Simulation summary

- F-terminated amorphous HfO2 (6.7 F nm⁻²), reaction F* + HfCp(NMe2)3 → NMe2* + Hf(C5H5)F(NMe2)2 (HfCp(NMe2)3 = (cyclopentadienyl)tris(dimethylamido)hafnium), 1.19 nm² periodic slab model: optB88-vdW//r2SCAN+rVV10 (remark: not checked against measurements; one patch of a glass that a learned potential made; the slab has a lower form) reaction energy from the separated reactants to the adsorbed products -1.75 eV, reaction energy from the separated reactants to the separated products -0.22 eV, energy required to desorb the gaseous product 1.53 eV
- TiN(100) (clean surface), reaction [C4H9S]* + MoO2(acac)2 → acac* + [C4H9S]MoO2(acac) (MoO2(acac)2 = bis(acetylacetonato)dioxomolybdenum) at a full inhibitor layer of butanethiol (bound by BuSH → C4H9S* + ½ H2; 5.6 per nm²), less one molecule per cell,, 1.78 nm² periodic slab model: optB88-vdW//r2SCAN+rVV10 (remark: not checked against measurements; other bonds change too; the reference layer relaxed to a lower form) reaction energy from the separated reactants to the separated products 0.82 eV